Computed values

## stannite-type CuZn2InS4
r²SCAN results
remark: without LO-TO splitting
highest zone-center phonon frequency: 337 cm⁻¹

## In2TeSe2 in I41md, at 600 K
r2SCAN+rVV10 results
lattice thermal conductivity within one 100 nm grain (a): 0.46 W/(m K)
lattice thermal conductivity within one 100 nm grain (b): 0.46 W/(m K)
lattice thermal conductivity within one 100 nm grain (c): 0.40 W/(m K)

## BaAgCrSe3 in P21/m, at 300 K
r²SCAN results
frequency below which heat is carried in 100 nm grains (50%): 33 cm-1
frequency below which heat is carried in 100 nm grains (90%): 141 cm-1

## BaAlSiH in P3m1
r²SCAN results
mean on site force constant (Ba): 79 N/m
mean on site force constant (Al): 142 N/m
mean on site force constant (Si): 118 N/m
mean on site force constant (H): 65 N/m